First-principles data

- La2Te [P4/nmm]: r2SCAN+rVV10 density 6.97 g/cm^3, cohesion energy 4.84 eV/atom, N(E_F) 0.679 per eV per atom